| Crystal | Method | Remark | ΔE_diss(0 K) [eV] |
|---|---|---|---|
| the gas-phase dissociation WF2Cl → WFCl + F | r²SCAN-D4//ωB97X-D3(BJ) | not checked against measurements; a ground state's spin is unsure | 5.99 |
| gas-phase dissociation WO2(OH)(OtBu) → WO2(OtBu) + OH | ωB97M-V//ωB97X-D3(BJ) | not checked against measurements | 5.06 |
| removal of one chlorine atom from an isolated WF₅Cl molecule to leave WF₅ | ωB97M-V//ωB97X-D3(BJ) | not checked against measurements | 3.11 |
| removal of one bromine atom from an isolated BrNO molecule to leave NO | r²SCAN-D4//ωB97X-D3(BJ) | not checked against measurements | 1.52 |